Q: What does r²SCAN give for Ta2Mo11As4 (No. 12)?
A: The net moment is 0.00 μB per atom.

Q: What does r²SCAN give for In8Al8Se7S9 (No. 2)?
A: The net moment is 0.00 μB per atom.

Task: estimate the r²SCAN result for Nb2SiCAs2 (No. 115).
Answer: net moment 0.00 μB per atom

Task: estimate the GGA-PBEsol result for Ta2W4Mo3 (No. 129).
Answer: net moment 0.00 μB per atom

Q: What does r2SCAN+rVV10 give for Ta6SeS2 (Pmmn)?
A: The net moment is 0.00 μB per atom.

Task: estimate the r²SCAN result for Hf2O2SeS (No. 4).
Answer: net moment 0.00 μB per atom

Task: estimate the r²SCAN result for HfNTe (P4/nmm).
Answer: net moment 0.00 μB per atom

Task: estimate the r²SCAN result for BaAgAl3 (No. 107).
Answer: net moment 0.00 μB per atom

Task: estimate the r2SCAN+rVV10 result for layered perovskite K2MgF4.
Answer: net moment 0.00 μB per atom

Q: What does r²SCAN give for KNa2Zr5Ni4Cu2Sn6 (P3m1)?
A: The net moment is 0.00 μB per atom.

Task: estimate the r²SCAN result for NbB2 (P-3m1).
Answer: net moment 0.00 μB per atom

Q: What does r²SCAN give for CaAcMgPI4 (P3m1)?
A: The net moment is 0.00 μB per atom.